At the r²SCAN level, VCrB2 [Amm2] shows a bulk modulus of 303 GPa. At the r2SCAN+rVV10 level, GdBi3O6 [P2/c] shows a density of 8.50 g/cm³ and a cohesive energy of 4.84 eV/atom.